Simulation summary

GGA-PBEsol predicts that O_i–V_Al in TiAl2 in Cmmm (vacancy on the 2d Al site, with the a axis shorter than b) (remark: not checked against measurements) has a relative formation energy of O (most stable site = 0) under extreme Al-rich conditions, at which a native defect forms at no energy cost of 1.35 eV, a relative formation energy of O (most stable site = 0) under extreme Ti-rich conditions, at which a native defect forms at no energy cost of 0.62 eV and a defect formation energy relative to the lowest-energy O site, with chemical potentials halfway between their extremes of 0.98 eV.
r²SCAN predicts that O_i in diplatinum silicide (Pt2Si) in I4/mmm (remark: not checked against measurements) has a relative formation energy of O (most stable site = 0) under extreme Pt-rich conditions, at which a native defect forms at no energy cost of 0.43 eV.